Calculated properties

Compound  System  Method  Remark  Result
α-cristobalite SiO2(101) with a single-silanol density of 4.9 nm⁻²  reaction O-SiHCl2* + H2O2 → O-SiCl2(OH)* + H2O (oxidant's insertion; following O-H* + SiHCl3 → O-SiHCl2* + HCl; the grafted Si is bonded to one O of the surface), simulation cell of area 1.63 nm²  transition-state theory on HSE06-D3(BJ)//r2SCAN+rVV10  not checked against measurements; a lower path may exist  base-10 logarithm of the forward reaction rate constant (s⁻¹) from the adsorbed complex at 300 °C 1.1; base-10 logarithm of the forward reaction rate constant (s⁻¹) from the adsorbed complex at 400 °C 2.7
hydroxylated monoclinic HfO2(001), with 7.6 bridging OH per nm²  reaction O-H* + (O)2Zr(C5H5)(NMe2)* → (O)3Zr(C5H5)* + HNMe2 (later ligand exchange; following O-H* + ZrCp(NMe2)3 → O-Zr(C5H5)(NMe2)2* + HNMe2 and then O-H* + O-Zr(C5H5)(NMe2)2* → (O)2Zr(C5H5)(NMe2)* + HNMe2; the grafted Zr is bonded to three O of the surface), 1.06 nm² cell  transition-state theory on rev-vdW-DF2//r2SCAN+rVV10  r2SCAN+rVV10 missed its lab check on barriers; a higher saddle may lie on the way; the products lie above the transition state  barrier-crossing rate constant at 100 °C expressed as log10(k/s⁻¹) 4.8; barrier-crossing rate constant at 200 °C expressed as log10(k/s⁻¹) 6.6; barrier-crossing rate constant at 300 °C expressed as log10(k/s⁻¹) 7.9; barrier-crossing rate constant at 400 °C expressed as log10(k/s⁻¹) 8.7
dimerized Ge(100)-(2×1), θ(H) = 1 ML, one H on every dimer atom  reaction Ge-H* + SiH2Cl2 → Ge-Cl* + SiH3Cl (ligand's swap with surface hydrogen), surface supercell of 1.28 nm²  transition-state theory on HSE06-D3(BJ)//r2SCAN+rVV10  not checked against measurements  log10 of the surface reaction rate constant in s⁻¹, starting from the adsorbed state, at 300 °C 0.8; log10 of the surface reaction rate constant in s⁻¹, starting from the adsorbed state, at 400 °C 2.5
non-crystalline Si3N4 with surface concentrations [NH2] = 4.3 nm⁻² and [NH] = 4.3 nm⁻²  etch step (*N)3Si(NH2) + HF(g) + NH3(g) → (*N)3SiF + NH3(g) + NH3(g) (HF replacing NH2, with NH3 as the proton's relay), scission of the 1.72 Å bond at the Si with starting Si-N bonds of 1.72, 1.75, 1.77 and 1.77 Å, in-plane cell area 1.16 nm²  transition-state theory on HSE06-D3(BJ)//r2SCAN+rVV10  r2SCAN+rVV10 missed its lab check on barriers; its edge-sharing tetrahedra may be unusually reactive; one patch of a glass that a learned potential made; one site of one small amorphous model; the barrier may be largely the molecule's release from another site; the surface is metastable, as it has a lower form  log10 k (k in s⁻¹, reaction from the adsorbed state, 25 °C) -11.6
otherwise H-covered Si(001)-2×1 with rebonded SB steps  reaction SiH3CH3(g) → SiH3* + CH3* (dissociative adsorption) at the two atoms of the upper terrace's last dimer (bare Si and bare Si), 4.73 nm² cell  transition-state theory on r2SCAN+rVV10  this method missed its lab check on barriers; a bare dimer is flat rather than buckled in some state  log10 of the surface reaction rate constant in s⁻¹, starting from the adsorbed state, at 800 °C 6.7
hydroxylated α-Al2O3(0001), with 15.3 bridging OH per nm²  reaction O-H* + SnMe4 → O-SnMe3* + CH4 (first ligand exchange), 1.37 nm² cell  transition-state theory on HSE06-D3(BJ)//r2SCAN+rVV10  r2SCAN+rVV10 missed its lab check on barriers  base-10 logarithm of the forward reaction rate constant (s⁻¹) from the adsorbed complex at 100 °C -11.0; base-10 logarithm of the forward reaction rate constant (s⁻¹) from the adsorbed complex at 200 °C -6.1; base-10 logarithm of the forward reaction rate constant (s⁻¹) from the adsorbed complex at 300 °C -2.8; base-10 logarithm of the forward reaction rate constant (s⁻¹) from the adsorbed complex at 400 °C -0.5
AlAs(110) slab, otherwise clean  reaction H* + H* → H2(g) (recombinative desorption) at two bonded surface atoms (Al-H and As-H), simulation cell of area 1.36 nm²  transition-state theory on rev-vdW-DF2//r2SCAN+rVV10  r2SCAN+rVV10 missed its lab check on barriers; a higher saddle may lie on the way  barrier-crossing rate constant at 400 °C expressed as log10(k/s⁻¹) 5.1; barrier-crossing rate constant at 550 °C expressed as log10(k/s⁻¹) 6.6; barrier-crossing rate constant at 700 °C expressed as log10(k/s⁻¹) 7.6
GaN(10-10), otherwise clean, with a single Sc in the closest top site of the same kind not bonded to the site  reaction H* + H* → H2(g) (recombinative desorption) at two bonded surface atoms (Ga-H and N-H), surface supercell of 1.32 nm²  transition-state theory on RPBE//r2SCAN+rVV10  r2SCAN+rVV10 missed its lab check on barriers  decadic logarithm of the kinetic constant for passing over the barrier, k in s⁻¹, at 700 °C 1.8; decadic logarithm of the kinetic constant for passing over the barrier, k in s⁻¹, at 900 °C 3.8; decadic logarithm of the kinetic constant for passing over the barrier, k in s⁻¹, at 1100 °C 5.2
H-covered Ge(111) surface, apart from the reacting sites  reaction CH3* + H* → CH4(g) (recombinative desorption) at two neighbouring top atoms (Ge-CH3 and Sn-H), surface supercell of 1.25 nm²  transition-state theory on r2SCAN+rVV10  this method missed its lab check on barriers  decadic logarithm of the kinetic constant for passing over the barrier, k in s⁻¹, at 300 °C -6.3; decadic logarithm of the kinetic constant for passing over the barrier, k in s⁻¹, at 400 °C -3.4; decadic logarithm of the kinetic constant for passing over the barrier, k in s⁻¹, at 500 °C -1.2
Si0.5Ge0.5(100), with OH on each dimer's Si and H on its Ge, on alternate sides of the row  reaction O-H* + InMe3 → O-InMe2* + CH4 (first ligand exchange), 1.22 nm² cell  transition-state theory on ωB97M-V//r2SCAN+rVV10 with a CCSD(T) cluster correction  r2SCAN+rVV10 missed its lab check on barriers; one random arrangement of the alloy  log10 of the surface reaction rate constant in s⁻¹, starting from the adsorbed state, at 300 °C 5.2; log10 of the surface reaction rate constant in s⁻¹, starting from the adsorbed state, at 400 °C 6.4
clean GaAs(110)  reaction H2S(g) → SH* + H* (dissociative adsorption; SH goes to the Ga atom and H to the As atom) at two top atoms that face each other across a trough (bare Ga and bare As), 1.35 nm² cell  transition-state theory on HSE06-D3(BJ)//r2SCAN+rVV10  r2SCAN+rVV10 missed its lab check on barriers  log10 of the surface reaction rate constant in s⁻¹, starting from the adsorbed state, at 400 °C 10.3; log10 of the surface reaction rate constant in s⁻¹, starting from the adsorbed state, at 550 °C 10.7; log10 of the surface reaction rate constant in s⁻¹, starting from the adsorbed state, at 700 °C 11.0
otherwise uncovered (11-20) surface of InN  reaction OH* → O* + H* (decomposition of an adsorbed fragment; the group's H moves to a surface N atom that is three or more bonds from its site, and its O atom bonds to a surface In atom that is two bonds from its site) at two bonded surface atoms (In-OH and N-H), surface supercell of 1.40 nm²  transition-state theory on HSE06-D3(BJ)//r2SCAN+rVV10  r2SCAN+rVV10 missed its lab check on barriers; the reference surface relaxed to a lower form  decadic logarithm of the kinetic constant for passing over the barrier, k in s⁻¹, at 400 °C 6.4; decadic logarithm of the kinetic constant for passing over the barrier, k in s⁻¹, at 550 °C 7.5; decadic logarithm of the kinetic constant for passing over the barrier, k in s⁻¹, at 700 °C 8.2
hydroxylated anatase TiO2(001) surface with a terminal OH density of 4.7 nm⁻²  reaction OH* + MeOH → OMe* + H2O (surface group's replacement), surface supercell of 1.28 nm²  transition-state theory on HSE06-D3(BJ)//r2SCAN+rVV10  not checked against measurements  log10 of the surface reaction rate constant in s⁻¹, starting from the adsorbed state, at 300 °C 8.1; log10 of the surface reaction rate constant in s⁻¹, starting from the adsorbed state, at 400 °C 8.8
otherwise uncovered (110) surface of GaSb  reaction Cl* + H* → HCl(g) (recombinative desorption) at two bonded surface atoms (Ga-Cl and Sb-H), surface supercell of 1.58 nm²  transition-state theory on r2SCAN+rVV10  this method missed its lab check on barriers  decadic logarithm of the kinetic constant for passing over the barrier, k in s⁻¹, at 400 °C 4.1; decadic logarithm of the kinetic constant for passing over the barrier, k in s⁻¹, at 550 °C 5.7; decadic logarithm of the kinetic constant for passing over the barrier, k in s⁻¹, at 700 °C 6.9